First-principles data

We ran r2SCAN on LaTiAs [P4/nmm] and found that its ρ × λ parallel to the c axis is 36.51 10⁻¹⁶ Ω m².
We ran r2SCAN on CaHfTiPt₂ [I-4m2] and found that its ρ × λ parallel to the c axis is 16.64 10⁻¹⁶ Ω m².
We ran SCAN on InSc [P4/mmm] and found that its ρ × λ parallel to the c axis is 14.14 10⁻¹⁶ Ω m².
When Ga₃N₂As [I-4m2] is calculated with PBEsol, the ρ × λ parallel to the c axis is 175.2 10⁻¹⁶ Ω m².
When Ti₄MoPd [P4/mmm] is calculated with PBEsol, the ρ × λ parallel to the c axis is 19.41 10⁻¹⁶ Ω m².
We ran PBEsol on Ba₄ZnIn [P4/mmm] and found that its ρ × λ parallel to the c axis is 67.86 10⁻¹⁶ Ω m², its Poisson's ratio (Voigt–Reuss–Hill average) is 0.225, its longitudinal sound speed in the polycrystalline material is 2.481 km s⁻¹, its transverse elastic wave velocity in the polycrystal is 1.477 km s⁻¹ and its Debye temperature from elastic wave velocities is 139.6 K.
When NbTiB₄ [P6/mmm] (on the lattice of ZrTiB4) is calculated with r2SCAN+rVV10, the ρ × λ parallel to the c axis is 9.631 10⁻¹⁶ Ω m².
We ran r2SCAN on YScSb [P4/nmm] and found that its ρ × λ parallel to the c axis is 66.05 10⁻¹⁶ Ω m².